First-principles data

Within r2SCAN+rVV10, LaO in I-43m, no. 217 is found to have a Drude plasma energy ħΩ_p of 1.41 eV, a v_F,rms of 2.33 ×10⁵ m/s and a product of resistivity and mean free path of 59.0 ×10⁻¹⁶ Ω m².

Ba6IrTe2I3 in C2/m was studied in r2SCAN+rVV10, where its Drude plasma energy ħΩ_p equals 0.48 eV, its v_F,rms equals 1.06 ×10⁵ m/s, its product of resistivity and mean free path equals 247 ×10⁻¹⁶ Ω m², its ω_p,min equals 0.15 eV, its largest principal value of ω_p equals 0.69 eV and its ρλ product along the best axis equals 131 ×10⁻¹⁶ Ω m².